| compound | space group | system | theory | remark | result |
|---|---|---|---|---|---|
| amorphous-phase Ni$_{72}$Al$_{18}$O$_{10}$ | - | quenched melt, moments initialised ferromagnetically, phonons neglected | r2SCAN + Kubo-Greenwood on PBEsol geometries | the same calculation in PBEsol missed its lab check on glasses; its elements have begun to separate, so it may depend on the cell's size; this functional tends to overestimate metals' moments; a learned potential made the glass | residual resistivity of one spin channel alone (spin parallel to the starting moments) 150 μΩ cm; residual resistivity of one spin channel alone (spin antiparallel to the starting moments) 260 μΩ cm |
| wurtzite GaN with Mg on 16.7% of the cation sites and Si on 16.7% of the cation sites | - | (0001) film at +2% biaxial strain, one quasi-random Ga32Mg8Si8N48 cell, lowest unconstrained path found for polarization reversal in 48 formula units | r2SCAN | not checked against measurements | switching barrier 90.4 meV per formula unit |
| the 180° domain wall on (010) in polar orthorhombic (Pca21) ZrO2 | - | with the tetragonal pattern reversed and the polar layers in register, which is locally Pbca | PBEsol | not checked against measurements | barrier for the whole wall to move one step (with oxygen staying in its cation tetrahedron) 457.5 mJ/m²; change in polarization across the wall (with oxygen staying in its cation tetrahedron) 108.8 μC/cm² |
| low-cristobalite SiO$_{2}$(101) carrying 4.9 single (Q³) SiOH groups per 100 Å² | - | reaction O-H* + Pd(acac)2 → O-Pd(acac)* + Hacac (first ligand exchange), lateral cell size 1.63 nm² | r2SCAN+rVV10 | - | H-O distance at the transition state (a bond that the reaction forms) 1.58 Å; Pd-O distance at the transition state (a bond that the reaction forms) 2.37 Å; O-H distance at the transition state (a bond that the reaction breaks) 1.00 Å; Pd-O distance at the transition state (a bond that the reaction breaks, shorter of two) 2.01 Å; Pd-O distance at the transition state (a bond that the reaction breaks, longer of two) 2.47 Å |
| planar-constrained hexagonal h-AlN with 16.7% of the cations replaced by Mg and 16.7% by Ge | - | zero stress, one Al$_{32}$Mg$_{8}$Ge$_{8}$N$_{48}$ special quasirandom structure (SQS) | PBEsol | the same calculation in HSE06 missed its lab check | theoretical band gap (counting any defect levels) 1.66 eV |
| H$_{2}$* dissociation to 2 H* on NiSi$_{2}$(111) (Si-terminated, 13.0 Si/nm² precoverage) | - | lateral cell area: 1.15 nm² | rev-vdW-DF2 | this method missed its lab check on clean surfaces' barriers; the surface itself rearranges | activation barrier from the adsorbed reactant 0.59 eV; reverse activation barrier from the separately adsorbed products 1.14 eV; energy of the transition state relative to the gas-phase reactant 0.51 eV |
| TiN(111) with a complete NH monolayer at the would-be N positions | - | surface N atom (bonded to H and 3 Ti, and to Hf of the adsorbate; donating an H bond to O; level with the adsorbate-free surface's top heavy atom; one of 3 alike) beside intact adsorbed Hf(OMe)4, surface concentration Γ = 1.08 nm⁻² | r2SCAN on r2SCAN+rVV10 geometries | an idealized termination | Bader charge of N (ground state) -1.58 e; Bader charge of N (with the core hole, counting its charge) -1.40 e; range of the initial-state N 1s shifts over the like atoms (highest less lowest) 0.16 eV |
| clean (110) surface of GaAs | - | O atom (bonded to H and C) of intact adsorbed HCOOH, surface concentration Γ = 0.74 nm⁻² | r2SCAN ΔSCF on r2SCAN+rVV10 geometries | not checked against measurements; less sure, as electrons probably drifted into a level that the hole pulls down | core-level O 1s binding-energy shift (relative to O bonded to H and C in gaseous HCOOH) -1.63 eV; final-state (screening) part of the O 1s shift (relative to O bonded to H and C in gaseous HCOOH) -2.69 eV |
| 4H-SiC | P6$_{3}$mc | magnesium–gallium defect pair (Mg$_{Si}$–Ga$_{Si}$), 4H polytype, charge -1, spin 1, on the hexagonal site of Si and the quasi-cubic site of Si, about C1 symmetry, nucleus: C with 2 Si at 1.81 to 1.82 Å, 1 Ga at 1.98 Å and 1 Mg at 2.11 Å, with the most spin | DD-PBE0 on HSE06 geometries | the ground state is unsure | isotropic ¹³C hyperfine coupling a 19.3 MHz; axial ¹³C hyperfine coupling b (A∥ = a + 2b) 24.7 MHz; net spin on the atom (in its Voronoi cell) 0.531 electrons |
| MoI$_{4}$* → MoI$_{3}$* + I* on Mo(110) precovered with 10.7 Si/nm² | - | lateral cell area: 1.12 nm² | r2SCAN+rVV10//rev-vdW-DF2 | the same calculation in rev-vdW-DF2 missed its lab check on clean surfaces' barriers; an adsorbed state may be short-lived | activation barrier from the adsorbed reactant 0.02 eV |
| germanium (100)-(2×1) with a single bromine on each dimer atom | - | etch step F(g) → F (on its neighbour Ge), with none of the surface's bonds parted (the first reaction of F• near the Ge-Ge back bond of (*Ge)2GeBr2; once the site has reacted with 1 Br2), A = 1.28 nm² per surface cell | r2SCAN+rVV10 | includes the strain of a crowded layer; its electronic state is in doubt; one ligand starts as a bridge to another atom | length of the new Ge-F bond in the product 1.86 Å |
| aminated monoclinic HfO2(001), with 3.8 bridging NH2 and 3.8 bridging OH per nm² | - | C atom (bonded to 3 H and C) of intact adsorbed EtOH, coverage 0.95 per nm² | PBEsol ΔSCF on r2SCAN+rVV10 geometries | its lab check passed, but had no case like this; the surface is metastable, as it has a lower form | core-level C 1s binding energy (from the vacuum level of the adsorbate-free surface, calibrated to one measured line) 290.41 eV |
| gaseous acetonitrile (MeCN) | - | N atom (bonded to C), gas phase, single molecule | all-electron r2SCAN ΔSCF on r2SCAN+rVV10 geometries | - | core-level N 1s binding-energy shift (relative to N bonded to 3 H in gaseous NH3) -0.21 eV |
| Si$_{2}$H$_{6}$* → SiH$_{3}$SiH$_{2}$* + H* reaction on PF$_{3}$-precovered (3.1 PF$_{3}$/nm²) RuSi(110) of CsCl type with Ru/Si termination | - | lateral cell area: 0.97 nm² | rev-vdW-DF2 | this method missed its lab check on clean surfaces' barriers; an adsorbate has partly split | reverse activation barrier from the separately adsorbed products 0.93 eV |
| the aqueous cleavage of the Si-N bond of Si(OH)F2-NHSiH3 (a cluster model of silicon nitride) by HF with HCl | - | 3 further explicit waters, etchant at 1 mol/L, its parts already together, an alternative to the lowest path found, associative path | PBE0-D3(BJ)/SMD//B3LYP-D4 | this method missed its lab check; rough, as a constrained structure stands in for a saddle; ωB97M-V's Si-N barriers are far below those from measured etch rates | Gibbs energy barrier at 25 °C (largest rise from the reactants or any minimum reached first) 58.0 kJ/mol |
| H/Si(001)-(2×1) with rebonded SB-type steps | - | reaction SiH3(g) + H* → SiH4(g) (abstraction by a radical) at a surface Si atom that is rebonded to a step, lateral cell area of 4.73 nm² | transition-state theory on r2SCAN+rVV10 | this method missed its lab check on barriers; a barrierless path may exist | log10 of the rate of crossing the barrier in s⁻¹ (from the gas at 1 Torr, per free site, 400 °C) 4.8; log10 of the rate of crossing the barrier in s⁻¹ (from the gas at 1 Torr, per free site, 600 °C) 4.7; log10 of the rate of crossing the barrier in s⁻¹ (from the gas at 1 Torr, per free site, 800 °C) 4.8 |
| rearranged form of amorphous Al2O3 with F | - | one impact of a neutral 25 eV Ar atom, incident along the normal, on a line that passes 0.41 Å from Al 1.6 Å below the top and 1.94 Å from O 0.8 Å below the top, slab at 0 K | r2SCAN molecular dynamics | one trajectory, not a mean; a learned potential made the glass | greatest depth of the Ar (below the host's highest atom, negative above it) 0.45 Å; closest approach of the projectile to any Al atom 1.54 Å; closest approach of the projectile to any F atom 3.15 Å; closest approach of the projectile to any O atom 1.96 Å; greatest recoil energy of any of the slab's Al atoms 7.20 eV; greatest recoil energy of any of the slab's O atoms 5.16 eV |
| dissociation of adsorbed WOF$_{4}$ into adsorbed WOF$_{3}$ and F on Cl-covered, Si-terminated tetragonal WSi$_{2}$(112) (6.4 Cl nm⁻²) | - | lateral cell area: 1.24 nm² | harmonic transition-state theory on r2SCAN+rVV10//rev-vdW-DF2 | the same calculation in rev-vdW-DF2 missed its lab check on clean surfaces' barriers; the layer has a lower arrangement that the search missed; the surface itself rearranges; may include a further rebuilding of the surface; may be too fast, as any rise to the separated fragments isn't counted | log10 of the reaction probability per collision from the gas (300 °C, if the layer doesn't block it) -6.2 |
| amorphous In-Ga-O with In:Ga = 2:1 | - | Ga atom (bonded to 4 O at 1.82 to 1.93 Å), no defects, quench #4 | HSE06 on r2SCAN geometries | such values missed their lab check; a learned potential made the glass | quadrupole coupling C_Q of ⁷¹Ga -18.8 MHz |
| bare (111)-oriented palladium surface | - | Cl atom (bonded to 3 Pd of the surface) of the adsorbed product of the step MoCl5 → MoCl4* + Cl*, surface concentration Γ = 0.95 nm⁻² | PBEsol ΔSCF on r2SCAN+rVV10 geometries | its lab check passed, but had no case like this; may be in another magnetic state; the product may have lower forms | core-level Cl 2p3/2 binding energy (from the Fermi level, calibrated to one measured line) 198.10 eV |
| adsorbate-free rutile SnO$_{2}$(110) | - | etch step Br2(g) → Br (on 1 O) + Br (on 1 Sn) (Br2 breaking its Br-Br bond), 1.29 nm² slab model | rev-vdW-DF2//r2SCAN+rVV10 | not checked against measurements; may be too low, as electrons may enter the slab's coarsely sampled conduction band; sensitive to the slab's thickness | activation barrier (from the adsorbed state) 0.37 eV; transition-state energy (relative to the separated reactants) -0.65 eV; reverse barrier 0.31 eV |
| O dangling bond (backed by one Si) with added F near the interface of SiO2 on Si(001) (model 3) | - | at a depth of 5.4 Å in amorphous SiO$_{2}$ from interface 1 | r2SCAN | one site in one model; shallow levels aren't counted; a lower structure may be missing; the passivant doesn't stay bonded at the defect; the defect moves or rebonds away from this site | stable charge across the gap of Si -1 e |
| bare (110)-oriented tungsten surface | - | surface W atom (bonded to 10 W, and to Ga of the adsorbate; level with the adsorbate-free surface's top heavy atom; one of 3 alike) beside the adsorbed product of the step GaMe3 → GaMe2* + Me*, surface concentration Γ = 0.88 nm⁻² | PBEsol ΔSCF on r2SCAN+rVV10 geometries | its lab check passed, but had no case like this; the product may have lower forms | core-level W 4f7/2 binding energy (from the Fermi level, calibrated to one measured line) 31.16 eV; core-level W 4f7/2 binding-energy shift (relative to the substrate's own line) -0.23 eV |
| amorphous In-Ga-Zn-O (In:Ga:Zn = 1:2:1) | - | O atom (bonded to 2 Ga and 1 Zn; 3.23 Å from the defect) at an O vacancy holding two H (charge +2; as one H on metal and a hydroxyl; the missing O was bonded to 2 Ga and 1 Zn; nearest metals Ga at 1.6 Å, Zn at 2.7 Å, Ga at 2.8 Å, Ga at 2.8 Å and Ga at 3.1 Å) | r2SCAN | such values missed their lab check; a learned potential made the glass | quadrupole coupling C_Q of ¹⁷O 5.47 MHz; field-gradient asymmetry η 0.57 |
| SiF$_{3}$-NHSiH$_{3}$ cluster model of silicon nitride at the fourth transition state of its aqueous Si-N bond cleavage by OH⁻ | - | 6 further explicit waters, etchant at 1 mol/L, associative path; at this point: Si-N breaks | B3LYP-D4/C-PCM | - | Si-N distance (bond to the leaving group) 2.926 Å; magnitude of the imaginary frequency 62 cm-1 |
| Ge dangling bond with three Ge back-bonds in the near-interface region of Ge(001) covered by GeO$_{2}$ | - | 1.5 Å into the Ge from interface 2, total charge 0, reaction: Ge• + HF → Ge-F + H | r2SCAN+rVV10 | one path at one site in one model; not checked against measurements | reaction energy from separated reactants to separated products 1.62 eV |
| ring ligand loss from adsorbed Ni(cyclo[CCHCHCHCH])(NO) to give Ni(NO)* and cyclo[CCHCHCHCH]* on the Al termination of Ni$_{2}$Al$_{3}$(10$\bar{1}$1) | - | - | harmonic transition-state theory on rev-vdW-DF2 | this method missed its lab check on barriers; the surface itself rearranges; a lower path, on which other bonds change too, may exist; DFT didn't follow the whole path | log10 of the forward rate constant in s⁻¹ (200 °C) -2.1; log10 of the forward rate constant in s⁻¹ (300 °C) 0.6; log10 of the forward rate constant in s⁻¹ (400 °C) 2.5 |
| wurtzite AlN | P63mc | Sc on Al's site next to Zr on Al's site, charge 0, spin 1/2, about C1 symmetry, nucleus: Al with 4 N at 1.88 to 1.89 Å, 5.31 Å from the atom with the most spin | PBEsol on HSE06 geometries | - | quadrupole coupling eQVzz/h of ²⁷Al 1.55 MHz; net spin on the atom (in its Voronoi cell) 0.005 electrons |
| Al(CH3)3 adsorbed on Al-terminated RuAl(100) precovered with 11.2 CO per nm² | - | 1.07 nm² cell | r2SCAN+rVV10//rev-vdW-DF2 | the same calculation in rev-vdW-DF2 missed its lab check on clean surfaces; it may split as it lands | adsorption energy (negative if bound) -0.32 eV |
| H_i near the amorphous-SiO$_{2}$/β-Ga$_{2}$O$_{3}$($\bar{2}$01) heterointerface | - | depth of 1.6 Å in amorphous SiO$_{2}$ from interface 2, 1 O neighbor(s) in charge state +1, 1 Ga neighbor(s) in charge state -1 | HSE06 | one site in one model; a metastable level; the H stays a proton, with its electrons on the stack's own atoms; this method missed its lab check | transition level above valence band of β-Ga2O3 (0/-1) 1.96 eV; transition level below conduction band of β-Ga2O3 (0/-1) 2.23 eV; transition level above valence band of amorphous SiO2 (0/-1) 2.37 eV; transition level below conduction band of amorphous SiO2 (0/-1) 5.11 eV |
| NbB2 | P6/mmm | Bi migration by the vacancy mechanism, on Nb's site, paired with a vacancy of Nb | optB86b-vdW on r2SCAN geometries | not checked against measurements | solute-vacancy binding energy (positive if they attract) 0.36 eV |
| H/Ru(0001) (1 ML, fcc hollow) | - | C atom (bonded to 2 F, and to 2 Ru of the surface) of intact adsorbed CF2, surface concentration Γ = 0.99 nm⁻² | RPBE ΔSCF on r2SCAN+rVV10 geometries | not checked against measurements; at best metastable, as a reacted form is lower; a bond of the surface opens | core-level C 1s binding-energy shift (relative to C bonded to 2 F in gaseous CF2, after adding the adsorbate-free surface's work function) -5.99 eV |